Task: estimate the transition-state theory on optB88-vdW//r²SCAN+rVV10 (no better than guessing on published processes) result for the initial uptake of MoCl5 after the inhibitor (dimethylamino)trimethylsilane (100 Pa; a full layer wherever it stays) on amorphous WO3 with 4.1 OH per nm² (a model of tungsten's native oxide) versus amorphous SiO2 with 4.1 OH per nm² (precursor at 10 Pa) (remark: r2SCAN+rVV10 missed its lab check on sticking probabilities; first steps on ideal surfaces, not a film's selectivity; one patch of a glass that a learned potential made; the limits are for a further step that takes 1 s or no time; the slab has a lower form; this approach missed its lab check on selectivity; uptake on oxidised W may be too high).
Answer: lower limit of log10 of the uptake rate on oxidised W over that on SiO2 (250 °C) -0.7 and upper limit of log10 of the uptake rate on oxidised W over that on SiO2 (250 °C) 2.3